First-principles data

## α-cristobalite SiO2(101) with 4.9 single silanols per nm², reaction O-Al(iBu)2* → O-AlH(iBu)* + Me2C=CH2 (β-hydride elimination; following O-H* + Al(iBu)3 → O-Al(iBu)2* + isobutane; the grafted Al is bonded to one O and one OH of the surface), 1.63 nm² cell
r2SCAN+rVV10 results
remark: charges from the smooth valence density
atoms-in-molecules (Bader) charge on the reacting aluminum in the activated complex: 2.32 e
atoms-in-molecules (Bader) charge on the reacting hydrogen in the activated complex: -0.53 e

## hydrogen-covered AlN(0001), reaction H2O(g) + H* → OH* + H2(g) (exchange with a surface group; the molecule's H atom bonds to the surface group's H atom, and the rest of the molecule stays on the surface) at a surface Al atom, H on three top atoms in four, 1.00 nm² cell
r2SCAN+rVV10 results
remark: the saddle covers only a later part of the step; the saddle may be that of another motion
net charge of the reacting Al atom from Bader analysis of the transition state: 2.48 e
net charge of the reacting O atom from Bader analysis of the transition state: -1.45 e